CaPtGaAl2 (space group I4mm)
functional: r²SCAN
Ga quadrupolar coupling constant CQ (absolute value): 8.52 MHz
highest ν_NQR(Ga): 4.26 MHz
zz component of the Al electric-field-gradient tensor in its principal axis system: 1.62 ×10²¹ V/m²
EFG asymmetry (Al): 0.42
Al quadrupolar coupling constant CQ (absolute value): 5.74 MHz
highest ν_NQR(Al): 1.67 MHz

PbLi₂GeSe₂S₂ (space group C2)
functional: r²SCAN
volume per atom: 23 Å3/atom

SnAl₄Au₃Ac₂ (space group P-4m2)
functional: r²SCAN
interband ε2 averaged over 800–2500 nm: 29

KB5O7(OH)2 (space group P21/c)
functional: r2SCAN+SOC
valence-band spin splitting: 0.00 meV
valence-band spin-splitting constant: 0.00 eV Å
CB spin splitting: 0.00 meV
CB spin-splitting coefficient α: 0.00 eV Å